Relaxed structures from a DFT study of an O vacancy near the interface of Al2O3 on In0.5Ga0.5As(110)

They can include metastable forms and reference structures, such as a clean host or a free molecule. Learned potentials proposed many of the starting structures, and made any amorphous part.

A reaction's end (Al60As54Ga30H5In24O89, charge +1), relaxed in r2SCAN:
262
Lattice="11.849 0 0 0 12.4576 0 0.4713 -0.3127 30.4117" pbc="T T T"
As 1.624 4.129 0.139
As 1.598 8.243 0.179
As 7.342 8.28 0.157
As 1.61 12.444 0.313
As 7.808 4.173 0.437
Ga 3.059 6.197 0.48
Ga 9.054 1.929 0.645
Ga 8.883 6.482 0.66
Ga 8.914 10.053 0.714
Ga 2.704 10.304 0.824
As 7.708 12.304 0.788
Ga 2.727 2.101 0.874
H 8.509 12.316 2.074
In 0.186 4.131 2.346
In 0.244 8.226 2.428
In 6.028 8.21 2.44
In 6.084 4.169 2.48
In 0.13 12.358 2.49
As 10.455 2.032 2.637
As 4.427 2.118 2.622
As 4.4 6.165 2.571
As 10.41 6.207 2.561
As 10.41 10.242 2.64
As 4.373 10.253 2.615
In 5.811 12.395 2.673
Ga 8.957 2.001 4.643
As 1.654 4.104 4.566
As 7.622 4.089 4.609
Ga 3.086 6.14 4.646
Ga 8.992 6.171 4.623
As 1.705 8.206 4.612
As 7.588 8.224 4.573
Ga 8.948 10.296 4.647
As 1.69 12.381 4.621
Ga 3.021 2.038 4.684
Ga 3.031 10.293 4.698
As 7.56 12.383 4.657
In 11.911 4.065 6.65
In 11.911 8.216 6.649
As 4.391 2 6.749
As 10.318 1.982 6.716
In 6.013 4.063 6.691
As 4.408 6.128 6.724
As 10.318 6.141 6.71
In 6.003 8.205 6.671
As 4.412 10.288 6.743
As 10.318 10.299 6.702
In 11.922 12.372 6.683
In 5.99 12.38 6.755
As 1.643 8.205 8.745
Ga 2.995 1.987 8.801
Ga 8.956 1.975 8.792
As 7.593 4.044 8.791
As 1.628 4.054 8.767
Ga 3.004 6.126 8.755
Ga 8.952 6.126 8.78
As 7.596 8.203 8.763
Ga 3.014 10.277 8.785
Ga 8.947 10.288 8.758
As 1.649 12.355 8.786
As 7.588 12.363 8.825
In 5.967 4.021 10.85
As 4.391 6.109 10.8
In 5.985 8.18 10.829
In 11.897 8.197 10.821
As 4.4 10.259 10.84
As 10.288 10.275 10.833
In 5.957 -0.096 10.879
In 11.907 -0.112 10.869
As 4.354 1.962 10.883
As 10.29 1.957 10.89
In 11.898 4.027 10.867
As 10.301 6.108 10.87
Ga 3.037 6.108 12.841
Ga 8.827 10.297 12.822
Ga 8.894 1.944 12.947
As 1.693 4.029 12.929
Ga 8.88 6.07 12.902
As 1.677 8.189 12.877
As 7.538 8.159 12.947
Ga 3.085 10.246 12.92
As 1.695 12.298 12.943
As 7.476 -0.094 13.011
Ga 3.032 1.942 12.982
As 7.502 4.014 12.983
In 11.784 8.162 14.821
As 10.215 10.238 14.836
As 10.418 1.97 14.924
As 10.306 6.031 14.924
In 11.84 12.28 14.919
In 11.997 4.027 15.026
As 4.26 6.09 14.98
In 5.921 8.11 15.025
As 4.431 10.251 15.029
As 4.361 1.942 15.135
In 5.908 4.033 15.095
In 6.081 -0.081 15.289
Ga 8.582 10.307 16.636
Ga 2.492 6.336 16.708
Ga 2.73 9.944 16.784
As 7.839 3.856 16.948
Ga 2.774 1.934 17.034
Ga 9.008 6.014 17.002
As 1.607 12.203 17.009
As 1.024 8.218 17.113
Ga 9.467 1.857 17.177
As 7.537 8.047 17.165
As 1.43 4.136 17.33
As 7.729 0.001 17.408
H 3.51 9.478 18.19
H 7.14 3.879 18.286
O 3.546 6.659 18.26
O 10.682 2.744 18.426
H 10.58 9.949 18.477
O 9.957 5.529 18.81
O 3.429 1.471 18.899
Al 11.264 4.349 19.015
O 10.448 0.404 19.101
O 5.023 4.116 19.118
Al 2.164 0.152 19.335
Al 11.093 11.342 19.322
Al 3.861 5.376 19.404
Al 3.916 8.008 19.369
Al 7.132 8.52 19.619
O 5.322 9.12 19.568
O 8.212 9.937 19.629
Al 9.841 9.114 19.843
O 0.886 11.178 19.832
O 8.848 7.693 19.858
Al 11.139 1.786 19.953
Al 4.053 2.738 19.977
O 6.374 11.597 20.102
O 2.842 4.151 20.215
Al 9.047 6.048 20.249
O 3.313 11.29 20.219
O 1.118 1.377 20.256
O 2.368 8.39 20.332
O 5.969 2.34 20.424
Al 6.28 4.065 20.383
O 4.625 6.653 20.391
Al 4.967 10.645 20.398
O 7.394 5.43 20.503
O 0.773 5.743 20.453
Al 2.016 10.113 20.596
O 10.932 3.603 20.689
O 11.374 8.56 20.704
Al 6.369 0.72 20.792
O 10.166 10.732 20.817
Al 8.16 11.244 20.765
Al 0.889 7.415 20.924
O 8.104 0.574 21.123
O 6.806 8.006 21.389
Al 1.728 4.659 21.493
Al 5.958 6.41 21.552
O 10.709 1.214 21.709
O 3.569 2.171 21.655
Al 1.872 1.822 21.787
O 5.46 4.592 21.87
O 9.888 5.959 21.86
Al 11.294 9.963 22.034
O 5.257 0.419 22.069
O 5.039 10.197 22.143
Al 10.271 4.224 22.232
O 1.291 9.975 22.2
Al 9.055 1.45 22.263
O 7.825 10.516 22.39
O 1.162 3.244 22.501
O 8.79 3.184 22.619
Al 6.531 9.275 22.577
O 2.687 5.472 22.729
O 0.636 7.121 22.741
O 1.454 0.534 22.96
Al 4.844 1.99 22.991
Al 10.694 7.167 23.018
Al 11.507 0.448 23.085
O 5.224 6.672 23.127
O 10.478 8.898 23.198
Al 4.396 5.076 23.34
O 11.108 11.26 23.329
Al 4.797 11.626 23.268
O 8.996 0.46 23.729
O 11.178 4.422 23.725
Al 2.028 9.679 23.779
O 6.491 1.987 23.868
Al 2.022 6.642 23.934
O 2.948 8.202 23.87
O 4.322 3.446 24.023
Al 8.01 11.412 23.961
Al 7.623 3.335 24.119
O 4.126 0.759 24.158
O 6.211 8.76 24.205
O 3.263 10.917 24.169
O 6.31 11.718 24.189
Al 0.51 3.035 24.308
O 11.224 1.598 24.383
Al 4.591 7.683 24.416
Al 2.381 0.605 24.493
O 10.17 6.735 24.635
Al 10.757 10.055 24.626
O 6.911 4.777 24.657
O 2.108 2.284 24.946
O 3.689 6.047 24.92
O 0.735 9.692 24.942
O 8.905 10.293 24.967
Al 9.544 1.316 25.249
Al 6.045 0.689 25.288
Al 11.281 5.365 25.28
O 8.852 2.957 25.355
O 0.963 6.418 25.406
Al 3.739 2.84 25.572
O 12.131 3.869 25.874
Al 6.608 8.541 25.927
O 2.088 -0.154 26.048
O 7.763 0.502 25.968
Al 3.373 11.086 26.009
O 7.57 7.037 26.079
O 4.873 8.214 26.139
Al 9.32 7.059 26.173
O 5.053 1.843 26.334
Al 6.883 5.346 26.294
O 4.992 11.521 26.311
O 10.811 10.352 26.392
O 3.033 4.026 26.742
Al 3.832 5.646 26.663
O 10.247 5.678 26.778
O 2.566 9.758 26.842
Al 0.693 9.979 26.794
Al 9.025 10.133 26.804
O 10.127 1.461 26.895
O 7.181 9.858 26.944
O 5.42 5.474 27.116
Al 9.027 3.094 27.166
Al 1.226 6.853 27.155
Al 1.364 3.704 27.276
O 9.491 8.401 27.298
O 2.945 7.005 27.436
O 7.777 4.354 27.481
Al 3.783 8.606 27.524
O 12.188 8.309 27.597
Al 7.961 0.384 27.739
Al 5.803 10.778 27.708
Al 1.792 0.353 27.836
O 0.981 2.005 27.828
O 0.786 5.309 27.965
O 0.532 11.491 27.972
O 9.115 11.508 27.988
Al 4.993 1.252 28.089
O 3.435 0.563 28.25
O 6.323 -0.075 28.31
Al 11.124 1.892 28.267
O 8.068 2.037 28.273
O 10.441 3.542 28.337
Al 10.9 5.242 28.373
O 4.778 9.628 28.489
Al 10.705 8.282 28.64
Al 6.971 3.37 28.844
Al 10.758 11.514 28.806
O 5.447 2.625 29.014
O 10.536 6.635 29.371
O 10.719 0.742 29.52
O 10.602 9.843 29.504
H 4.601 5.893 29.745

A reaction's end (Al60As54Ga30H5In24O89, charge +1), relaxed in r2SCAN:
262
Lattice="11.849 0 0 0 12.4576 0 0.4713 -0.3127 30.4117" pbc="T T T"
As 1.616 4.095 0.147
As 1.6 8.21 0.189
As 7.35 8.244 0.168
As 1.587 12.396 0.333
As 7.819 4.116 0.405
Ga 3.058 6.161 0.483
Ga 9.07 1.877 0.633
Ga 8.886 6.437 0.657
Ga 8.919 10.026 0.717
Ga 2.702 10.272 0.84
As 7.712 12.267 0.796
Ga 2.703 2.055 0.879
H 8.502 12.282 2.09
In 0.19 4.101 2.357
In 0.244 8.195 2.436
In 6.093 4.133 2.461
In 6.037 8.182 2.451
In 0.132 12.322 2.513
As 10.458 2.001 2.634
As 4.426 2.089 2.615
As 4.411 6.134 2.569
As 10.41 6.174 2.566
As 4.383 10.224 2.623
As 10.41 10.21 2.651
In 5.813 12.371 2.685
Ga 8.962 1.984 4.641
As 1.665 4.086 4.574
As 7.626 4.071 4.601
Ga 3.099 6.121 4.649
Ga 8.998 6.152 4.63
As 1.715 8.186 4.617
As 7.594 8.204 4.588
As 1.705 12.364 4.632
Ga 3.035 2.022 4.688
Ga 3.043 10.273 4.707
Ga 8.952 10.277 4.659
As 7.565 12.365 4.671
As 10.329 1.976 6.712
In 6.025 4.058 6.692
In 11.924 4.059 6.658
As 4.417 6.122 6.732
As 10.331 6.134 6.717
In 6.016 8.196 6.69
In 11.923 8.209 6.656
As 10.328 10.292 6.714
In 11.932 12.365 6.684
As 4.404 1.994 6.756
As 4.423 10.28 6.756
In 6.003 12.372 6.776
As 7.603 -0.089 8.849
Ga 3.011 1.995 8.81
Ga 8.974 1.979 8.79
As 1.641 4.061 8.778
As 7.613 4.05 8.79
Ga 3.018 6.133 8.768
Ga 8.973 6.13 8.792
As 1.651 8.209 8.758
As 7.617 8.207 8.779
Ga 3.027 10.277 8.798
Ga 8.966 10.293 8.779
As 1.667 12.36 8.78
In 11.909 -0.103 10.843
As 4.42 6.127 10.805
In 6.015 8.197 10.85
In 11.905 8.214 10.836
As 4.43 10.273 10.847
In 5.983 -0.081 10.916
As 4.384 1.983 10.885
As 10.301 1.975 10.891
In 5.995 4.041 10.851
In 11.915 4.046 10.881
As 10.306 6.12 10.898
As 10.288 10.287 10.87
As 1.77 -0.133 12.873
Ga 8.89 1.966 12.94
As 1.732 4.073 12.936
Ga 3.087 6.146 12.858
Ga 8.872 6.095 12.931
As 1.716 8.21 12.875
Ga 3.141 10.253 12.939
Ga 8.832 10.329 12.881
Ga 3.066 1.984 12.98
As 7.488 4.032 13.012
As 7.542 8.19 12.986
As 7.47 -0.068 13.074
In 11.836 -0.143 14.721
In 11.8 8.219 14.787
As 10.448 2.021 14.878
As 10.292 6.101 14.948
As 10.236 10.275 14.876
In 11.978 4.105 14.982
As 4.297 6.164 15.014
In 5.86 4.042 15.122
In 6.011 8.185 15.133
As 4.465 10.301 15.075
As 4.354 1.895 15.166
In 6.212 -0.084 15.461
Ga 2.502 6.371 16.717
Ga 2.741 9.889 16.774
As 7.841 3.919 16.929
Ga 2.733 2.138 17.004
Ga 8.986 6.092 17.041
As 1.563 12.157 16.999
Ga 9.415 1.917 17.091
As 0.995 8.227 17.113
Ga 9.133 10.298 17.111
As 1.345 4.208 17.33
As 7.642 8.178 17.258
As 7.902 0.008 17.516
H 3.46 9.527 18.224
Al 11.326 11.4 18.211
H 7.217 3.845 18.304
O 3.547 6.694 18.274
O 10.621 2.683 18.442
O 3.481 1.634 18.806
O 9.922 5.56 18.856
Al 11.166 4.306 19.036
O 10.644 0.222 19.1
O 5.085 4.196 19.114
Al 2.36 0.308 19.239
Al 3.9 5.424 19.42
Al 3.893 8.033 19.403
O 5.27 9.162 19.557
O 5.766 11.966 19.569
Al 7.1 8.657 19.703
O 0.562 10.92 19.692
Al 9.847 9.305 19.767
O 8.033 10.147 19.836
Al 11.144 1.671 19.912
O 8.844 7.867 19.913
Al 4.141 2.813 19.969
O 1.169 1.285 20.226
O 2.885 4.183 20.196
O 3.091 11.32 20.174
Al 9.033 6.201 20.26
O 2.315 8.386 20.325
Al 4.84 10.743 20.253
H 11.716 11.315 20.266
O 6.033 2.41 20.44
Al 6.333 4.137 20.393
O 4.605 6.706 20.43
O 7.389 5.549 20.523
O 0.755 5.726 20.453
Al 1.871 10.08 20.537
Al 6.33 0.707 20.61
O 10.935 3.554 20.689
O 11.339 8.543 20.723
Al 0.835 7.395 20.919
O 10.159 10.68 20.982
O 8.046 0.493 21.107
Al 8.485 11.219 21.1
O 6.766 8.093 21.446
Al 1.741 4.659 21.457
O 3.612 2.16 21.599
Al 5.958 6.478 21.578
O 10.657 1.146 21.661
Al 1.921 1.795 21.746
O 9.876 5.973 21.85
O 5.459 4.634 21.856
O 5.344 0.454 22.03
O 5.034 10.295 22.015
Al 11.242 9.875 22.113
Al 8.997 1.433 22.234
Al 10.252 4.227 22.191
O 1.231 10.022 22.176
O 1.205 3.223 22.439
O 8.778 3.171 22.593
Al 6.506 9.399 22.612
O 7.83 10.6 22.608
O 2.666 5.476 22.717
O 0.61 7.132 22.744
O 1.473 0.51 22.907
Al 4.905 1.998 22.946
Al 11.525 0.412 23.017
Al 10.668 7.148 23.034
O 5.216 6.673 23.158
Al 4.766 11.669 23.165
Al 4.38 5.087 23.317
O 10.451 8.865 23.309
O 11.1 11.256 23.391
O 11.204 4.421 23.664
O 9.012 0.52 23.765
Al 1.981 9.697 23.754
O 6.488 1.967 23.891
Al 1.997 6.646 23.927
O 2.91 8.222 23.852
O 4.333 3.452 23.99
O 4.122 0.77 24.103
Al 7.619 3.3 24.111
O 3.219 10.941 24.124
Al 0.576 3.07 24.224
O 6.117 8.804 24.209
O 6.176 11.664 24.191
O 11.324 1.623 24.282
Al 7.922 11.56 24.251
Al 4.551 7.701 24.413
Al 2.382 0.592 24.457
O 6.943 4.757 24.643
O 10.119 6.665 24.626
Al 10.716 10.071 24.691
O 2.121 2.283 24.892
O 3.636 6.058 24.907
O 0.718 9.71 24.958
Al 9.764 1.426 25.141
O 8.886 10.318 25.056
Al 5.867 0.602 25.302
O 8.887 2.946 25.327
Al 11.254 5.334 25.256
O 0.928 6.403 25.395
Al 3.73 2.853 25.535
O 12.12 3.839 25.819
O 7.595 0.284 25.909
Al 6.563 8.534 25.919
O 2.096 -0.141 26.03
Al 3.329 11.047 25.966
O 7.533 7.03 26.056
Al 9.286 7.018 26.166
O 4.835 8.187 26.154
O 4.974 1.818 26.34
Al 6.865 5.33 26.27
O 4.921 11.517 26.34
O 10.795 10.292 26.47
Al 3.805 5.64 26.641
O 3.005 4.02 26.707
O 10.141 1.403 26.83
O 10.227 5.64 26.769
O 2.545 9.734 26.835
Al 0.683 9.939 26.813
Al 8.987 10.08 26.859
O 7.128 9.826 26.975
Al 9.003 3.067 27.13
O 5.393 5.43 27.075
Al 1.198 6.811 27.148
Al 1.341 3.676 27.23
O 9.455 8.342 27.314
O 2.913 6.976 27.442
O 7.763 4.332 27.458
Al 3.748 8.579 27.538
O 12.175 8.266 27.607
Al 7.888 0.315 27.667
Al 5.745 10.757 27.73
Al 1.782 0.343 27.809
O 0.962 1.987 27.793
O 0.758 5.259 27.945
O 0.535 11.48 27.961
O 9.071 11.486 27.994
Al 4.951 1.241 28.106
Al 11.106 1.85 28.228
O 8.022 1.982 28.16
O 6.269 -0.099 28.328
O 3.395 0.569 28.306
O 10.411 3.492 28.294
Al 10.875 5.196 28.361
O 4.727 9.604 28.514
Al 10.686 8.239 28.641
Al 6.968 3.329 28.812
Al 10.74 11.479 28.766
O 5.437 2.615 29.009
O 10.529 6.588 29.368
O 10.703 0.71 29.485
O 10.585 9.814 29.485
H 4.595 5.86 29.743

A reaction's end (Al60As54Ga30H5In24O89, charge +1), relaxed in HSE06:
262
Lattice="11.849 0 0 0 12.4576 0 0.4713 -0.3127 30.4117" pbc="T T T"
As 1.621 4.13 0.161
As 1.598 8.235 0.198
As 7.347 8.27 0.168
As 1.612 12.444 0.32
As 7.808 4.157 0.437
Ga 3.064 6.193 0.494
Ga 9.061 1.923 0.643
Ga 8.89 6.471 0.66
Ga 8.93 10.04 0.713
Ga 2.701 10.301 0.846
As 7.733 12.293 0.818
Ga 2.725 2.101 0.897
H 8.548 12.304 2.099
In 0.189 4.128 2.363
In 0.247 8.219 2.443
In 6.09 4.163 2.484
In 6.038 8.206 2.45
In 0.135 12.357 2.494
As 10.463 2.029 2.637
As 4.44 2.112 2.633
As 4.415 6.161 2.58
As 10.416 6.2 2.566
As 4.386 10.249 2.624
As 10.424 10.239 2.643
In 5.819 12.39 2.675
Ga 8.961 1.998 4.642
As 1.657 4.101 4.577
As 7.623 4.087 4.611
Ga 8.994 6.169 4.626
As 1.707 8.202 4.621
As 7.59 8.223 4.582
Ga 8.953 10.296 4.647
As 1.69 12.378 4.625
Ga 3.026 2.034 4.692
Ga 3.091 6.137 4.653
Ga 3.036 10.29 4.704
As 7.56 12.381 4.659
As 10.326 1.981 6.714
In 6.015 4.062 6.689
In 11.914 4.065 6.656
As 4.417 6.128 6.73
As 10.326 6.141 6.712
In 6.006 8.205 6.676
In 11.913 8.216 6.654
As 4.42 10.288 6.748
As 10.326 10.299 6.704
In 11.926 12.371 6.686
As 4.399 1.998 6.755
In 5.994 12.379 6.756
As 1.641 8.207 8.748
Ga 2.997 1.987 8.805
Ga 8.959 1.975 8.787
As 7.591 4.045 8.786
As 1.627 4.056 8.771
Ga 3.006 6.128 8.758
Ga 8.953 6.128 8.78
As 7.593 8.205 8.769
Ga 3.015 10.278 8.787
Ga 8.948 10.289 8.758
As 1.646 12.356 8.789
As 7.585 12.365 8.827
In 5.965 4.024 10.837
As 4.395 6.113 10.804
In 5.985 8.185 10.833
In 11.896 8.201 10.819
As 4.404 10.263 10.842
As 10.292 10.278 10.834
In 5.957 -0.094 10.878
In 11.908 -0.111 10.871
As 4.359 1.965 10.886
As 10.298 1.959 10.882
In 11.898 4.031 10.867
As 10.307 6.111 10.868
Ga 3.034 6.115 12.843
Ga 8.827 10.301 12.823
Ga 8.893 1.947 12.931
As 1.687 4.035 12.93
Ga 8.881 6.077 12.897
As 1.671 8.195 12.874
Ga 3.083 10.253 12.921
As 1.684 12.303 12.948
As 7.472 -0.09 13.01
Ga 3.027 1.944 12.982
As 7.5 4.019 12.964
As 7.533 8.163 12.952
In 11.789 8.168 14.82
As 10.224 10.243 14.836
As 10.415 1.976 14.909
As 10.307 6.042 14.922
In 11.836 12.289 14.93
In 11.988 4.034 15.019
As 4.257 6.096 14.985
In 5.92 8.114 15.029
As 4.441 10.258 15.023
As 4.359 1.951 15.133
In 5.899 4.039 15.059
In 6.076 -0.069 15.282
Ga 8.586 10.315 16.633
Ga 2.485 6.34 16.722
Ga 2.743 9.947 16.777
As 7.809 3.877 16.916
Ga 2.772 1.941 17.039
Ga 8.992 6.029 16.993
As 1.621 12.206 17.002
Ga 9.413 1.873 17.134
As 1.027 8.233 17.109
As 7.532 8.064 17.17
As 1.403 4.134 17.33
As 7.715 0.008 17.402
H 7.071 3.897 18.23
H 3.519 9.479 18.197
O 3.539 6.656 18.273
O 10.626 2.708 18.414
H 10.583 9.93 18.494
O 9.929 5.516 18.8
O 3.42 1.48 18.901
Al 11.204 4.305 18.973
O 10.449 0.375 19.118
O 5.021 4.118 19.13
Al 2.158 0.153 19.333
Al 11.094 11.322 19.345
Al 3.861 5.378 19.417
Al 3.915 8.01 19.374
Al 7.129 8.525 19.63
O 5.32 9.125 19.577
O 8.214 9.937 19.647
O 0.892 11.172 19.83
Al 11.127 1.766 19.945
O 8.845 7.69 19.86
Al 9.838 9.11 19.868
Al 4.047 2.741 19.983
O 6.374 11.602 20.11
O 2.844 4.153 20.219
O 3.314 11.294 20.22
O 1.109 1.372 20.253
Al 9.043 6.046 20.25
O 2.374 8.4 20.339
O 5.968 2.345 20.434
Al 6.27 4.07 20.398
O 4.629 6.658 20.391
Al 4.967 10.65 20.407
O 7.39 5.427 20.512
O 0.805 5.77 20.482
Al 2.022 10.117 20.599
O 10.921 3.599 20.664
O 11.373 8.554 20.725
Al 6.369 0.725 20.801
O 10.169 10.719 20.836
Al 8.153 11.246 20.778
Al 0.903 7.43 20.95
O 8.1 0.574 21.133
O 6.803 8.01 21.397
Al 1.734 4.67 21.496
Al 5.955 6.415 21.556
O 10.705 1.221 21.709
O 3.562 2.17 21.655
Al 1.862 1.828 21.779
O 5.453 4.602 21.875
O 9.896 5.957 21.854
Al 11.3 9.955 22.049
O 5.252 0.424 22.07
Al 10.282 4.221 22.219
O 1.296 9.972 22.202
O 5.039 10.206 22.151
Al 9.056 1.455 22.265
O 7.82 10.52 22.402
O 1.157 3.25 22.49
O 8.796 3.186 22.62
Al 6.527 9.281 22.585
O 2.685 5.471 22.743
O 0.643 7.135 22.761
O 1.447 0.545 22.958
Al 4.838 1.993 22.988
Al 10.702 7.166 23.018
Al 11.502 0.451 23.084
O 5.22 6.672 23.129
O 10.485 8.897 23.216
Al 4.391 5.081 23.343
O 11.118 11.261 23.333
Al 4.797 11.635 23.273
O 9.003 0.463 23.728
O 11.183 4.422 23.714
Al 2.028 9.683 23.785
O 6.49 1.993 23.862
Al 2.027 6.646 23.943
O 2.95 8.208 23.881
O 4.323 3.448 24.02
Al 8.01 11.421 23.971
Al 7.627 3.336 24.118
O 4.123 0.764 24.155
O 6.21 8.754 24.208
O 3.253 10.932 24.167
O 6.31 11.729 24.188
Al 0.51 3.035 24.295
O 11.221 1.603 24.376
Al 4.591 7.681 24.418
Al 2.38 0.604 24.486
O 10.171 6.724 24.629
Al 10.763 10.062 24.633
O 6.917 4.771 24.661
O 2.108 2.285 24.936
O 3.688 6.05 24.92
O 0.738 9.704 24.947
O 8.917 10.309 24.97
Al 9.547 1.324 25.241
Al 6.049 0.704 25.276
Al 11.286 5.363 25.27
O 8.851 2.957 25.355
O 0.966 6.415 25.409
Al 3.737 2.836 25.562
O 12.134 3.867 25.859
Al 6.609 8.525 25.927
O 2.085 -0.146 26.044
O 7.763 0.507 25.956
Al 3.367 11.095 26.011
O 7.573 7.024 26.077
O 4.877 8.201 26.136
Al 9.322 7.047 26.164
O 5.046 1.836 26.326
Al 6.882 5.334 26.297
O 4.988 11.51 26.303
O 10.814 10.34 26.4
O 3.033 4.023 26.732
Al 3.833 5.645 26.66
O 10.25 5.67 26.766
O 2.568 9.76 26.837
Al 0.697 9.975 26.796
Al 9.027 10.124 26.8
O 10.127 1.46 26.886
O 7.185 9.846 26.933
O 5.418 5.467 27.111
Al 9.024 3.085 27.164
Al 1.228 6.847 27.155
Al 1.363 3.699 27.257
O 9.492 8.39 27.284
O 2.945 7.004 27.433
O 7.77 4.336 27.483
Al 3.786 8.605 27.512
O 12.194 8.303 27.596
Al 7.96 0.376 27.723
Al 5.805 10.768 27.69
Al 1.791 0.353 27.833
O 0.981 2.006 27.825
O 0.788 5.298 27.957
O 0.535 11.49 27.968
O 9.112 11.503 27.976
Al 4.991 1.232 28.075
O 3.435 0.545 28.242
O 6.325 -0.089 28.293
Al 11.122 1.889 28.257
O 8.075 2.022 28.27
O 10.439 3.537 28.327
Al 10.902 5.236 28.358
O 4.785 9.618 28.473
Al 10.703 8.274 28.627
Al 6.973 3.347 28.842
Al 10.755 11.508 28.789
O 5.454 2.599 29.002
O 10.535 6.627 29.354
O 10.716 0.736 29.505
O 10.595 9.836 29.488
H 4.604 5.889 29.752
